DFT results

compound & system & theory & remark & result \\
\hline
amorphous SiO2 with 4.1 OH per nm² & band of the torsion of OH bonded to Si (the lower in wavenumber of 2 such; one mode per cell) at the reacting site after the step O-H* + SiMe3(NMe2) → O-SiMe2(NMe2)* + CH4, 1.5 nm² cell & rev-vdW-DF2 & not checked against measurements; one small patch, and a learned potential made the glass; the product may have lower forms & infrared intensity I_⊥ (per cell, field perpendicular to the surface plane) 0.0 km/mol \\
clean Ge(001)-2×1 & band of the symmetric Si-H stretch of SiH2 bonded to Ge and Si (one mode per cell) at the reacting site after the step Si2H6(g) → Si2H5* + H* (at neighbouring atoms of two dimers in one row (bare Ge and bare Ge)), 2.6 nm² cell & PBEsol & not checked against measurements; the product may have lower forms & infrared intensity I_⊥ (per cell, field perpendicular to the surface plane) 11 km/mol \\
hydroxyl-covered (0001) face of alpha-Al₂O₃ with 15.3 bridged OH groups/nm² & band of the antisymmetric Mo-F stretch of F bonded to Mo (mixed with the Mo-O stretch of OH bonded to Mo; bend of OH bonded to two Al; the higher in wavenumber of 2 such; one mode per cell) at the reacting site after the step O-MoF5* + H2O → O-MoF4(OH)* + HF (earlier: MoF6 binds at O-H and loses F as HF), 1.4 nm² cell & rev-vdW-DF2 & not checked against measurements; the product may have lower forms; less sure, as it couples to atoms that were held & infrared intensity I_⊥ (per cell, field perpendicular to the surface plane) 4.3 km/mol \\
otherwise H-covered Si(110) & band of the antisymmetric Si-H stretch of SiH2 bonded to C and Si (one mode per cell) at the reacting site before the step SiH2CH3* → SiH* + CH4(g) (at two bonded surface atoms (Si-SiH2CH3 and Si-H)), 1.3 nm² cell & PBEsol & not checked against measurements; rough, from few k-points & in-plane IR intensity per cell (x + y) 160 km/mol \\